Task: estimate the DFT (PBEsol) result for Sc3TiAu4 (P4/mmm) (remark: without LO-TO splitting).
Answer: top optical phonon 251 cm⁻¹

Q: What does DFT-LDA give for YMnFeGe2 (I-4m2)?
A: The density of states within about 0.4 eV of the Fermi level is 0.773 states/eV per atom and the spin polarisation near the Fermi level is -17.62 %.